First-principles data

Crystal & Symmetry & Case & Method & Remark & Result \\
\hline
MoF6 adsorbed on Si-terminated tetragonal MoSi2(112) precovered with 4.8 I per nm² & - & 1.24 nm² cell & optB88-vdW//rev-vdW-DF2 & the same calculation in rev-vdW-DF2 missed its lab check on clean surfaces; the surface itself rearranges; the layer rearranges into a higher form than its reference, and a lower one may exist; a ligand has nearly left the adsorbed molecule & E_ads (negative if bound) -1.23 eV; change in adsorbate binding energy from the clean surface (positive = weakened, negative = strengthened) 1.46 eV \\
WO(NH₂)F₃ + NH₃ → WO(NH₂)₂F₂ + HF (gas-phase protonolysis) & - & - & collision-limit rate theory on PW6B95-D3(BJ)//ωB97X-D3(BJ) & the same calculation in ωB97M-V missed its lab check on rates; no saddle was found, and the real rate may be far lower & upper-bound log₁₀[k_∞(100 °C)/(cm³ molec⁻¹ s⁻¹)] -15.6; upper-bound log₁₀[k_∞(200 °C)/(cm³ molec⁻¹ s⁻¹)] -14.3; upper-bound log₁₀[k_∞(300 °C)/(cm³ molec⁻¹ s⁻¹)] -13.5; upper-bound log₁₀[k_∞(400 °C)/(cm³ molec⁻¹ s⁻¹)] -12.9 \\
indium gallium zinc oxide (InGaZnO₄) & No. 10 & N–Mg defect pair (N_O–Mg_Zn), cation-ordered structure, O site coordinated by 2 Ga + 2 Zn, average distance 1.99 Å, total magnetic moment 2 μB for q = +3 and 1 μB for q = +2, metastable configuration for q = +3 & DD-r2SCAN & one charge is never the lowest (negative U); the pair isn't bound at some charges & mass-weighted lattice relaxation ΔQ between the +3 and +2 charge states 3.26 amu^½ Å; maximum atomic displacement between charge states +3 and +2 0.19 Å \\
gallium monoarsenide (GaAs) & - & Cd on the Ga site, global-minimum configuration found for each charge state & r2SCAN & - & diagonal component of the isotropic elastic dipole tensor, P_11 = P_22 = P_33 (charge state -1, E_F at VBM, positive for lattice expansion) 4.3 eV \\
one adsorbed Fe atom on an Pt(111) substrate & - & - & transition-state theory on RPBE with r2SCAN+rVV10's prefactor & the same calculation in r2SCAN+rVV10 missed its lab check on barriers & Γ_hop per path in the easiest direction at 25 °C 1.2e+09 s⁻¹; Γ_hop per path in the easiest direction at 100 °C 5.9e+09 s⁻¹; Γ_hop per path in the easiest direction at 250 °C 3.7e+10 s⁻¹; Γ_hop per path in the easiest direction at 400 °C 1e+11 s⁻¹ \\
H-terminated diamond(111), with one H on each top C atom & - & ordered monolayer of the alkene C6H12 (C-H* + R-CH=CH2 → C-CH2CH2R*, R = butyl), grafting density 3.65 molecules/nm², 1 per simulation cell & r2SCAN+rVV10 on rev-vdW-DF2 geometries & not checked against measurements & energy change per molecule on reaction of the gas with the uncoated surface (negative if energy is released) -0.66 eV \\
interstitial fluorine near the interface between amorphous HfO₂ and the underlying amorphous InGa₃Zn₂O₈ & - & amorphous InGa₃Zn₂O₈ layer, 5.4 Å away from interface 1, bonded to 1 gallium when the charge is +1 and to 2 zinc when it is -1 & HSE06 & one site in one model; a metastable level; the glass itself may hold the carrier; this method missed its lab check; includes rebonding & vertical charge transition level above the VBM of amorphous InGa₃Zn₂O₈ (charge 0 → -1) 3.15 eV; E_relax after vertical transition (0 → -1) 2.37 eV; 1D configuration coordinate offset ΔQ, charge states 0/-1 24.5 amu^½ Å \\
praseodymium-doped ZrO₂ in the polar Pca2_1 phase, Pr on 12.5% of cation sites with compensating V_O on 3.12% of O sites & - & zero pressure, single Zr₂₈Pr₄O₆₂ SQS realization, uniform (no nucleation or domain walls) switching through the tetragonal phase & HSE06 on r2SCAN+rVV10 geometries & not checked against measurements; the polar phase is strongly distorted; the tetragonal structure is distorted; the reversed state isn't stable & activation energy to reach the tetragonal phase 7.5 meV per formula unit \\
diamond cubic Si & Fd-3m & B on Si's site next to interstitial Ni, charge 0, spin 1/2, about Cs symmetry, nucleus: Si with 1 B at 2.17 Å, 3 Si at 2.38 to 2.42 Å and 1 Ni at 2.54 Å, 2.54 Å from the atom with the most spin & PBEsol on HSE06 geometries & another electronic state than HSE06's & N↑ − N↓ in the atom's Voronoi cell 0.014 electrons \\
amorphous gallium zinc oxide with an atomic Ga:Zn ratio of 2:1 & - & O atom (of a hydroxyl; neighbours Ga at 1.94 Å (which has 5 O), Ga at 2.01 Å (5 O); H at 0.983 Å; 0.98 Å from the defect) at interstitial H (charge +1; as a hydroxyl; nearest metals Ga at 2.4 Å, Ga at 2.5 Å, Zn at 2.8 Å, Zn at 2.9 Å and Zn at 3.3 Å), spectrum broadened by 1 eV, photon energies calibrated using the experimental ZnO peak & r2SCAN with half a core hole & not checked against measurements; a learned potential made the glass; includes a lasting rearrangement of the glass & absorption cross-section at the only O K-edge peak 1.28 Mb \\
SiH3Cl adsorbed on Si-terminated tetragonal WSi2(112) precovered with 4.0 N(CH3)2 per nm² & - & 1.24 nm² cell & optB88-vdW//rev-vdW-DF2 & the same calculation in rev-vdW-DF2 missed its lab check on clean surfaces & E_ads (negative if bound) -0.42 eV; change in adsorbate binding energy from the clean surface (positive = weakened, negative = strengthened) -0.02 eV \\
rutile TiO2 with 2 Sc for Ti and 1 W for Ti in 16 formula units & - & lowest arrangement found, stress-free, space group Cm, the ideal rutile cell's axes a ≤ b & LDA & not checked against measurements; the rutile cell can't hold a distortion that may lower it; functionals disagree on how polar it is; the cell is polar, so this may be a frozen ferroelectric's response; undoped rutile TiO2 comes out much too soft; includes local shifts around the defects & ionic polarization P_ion (nominal charges) 4.1 μC/cm2 \\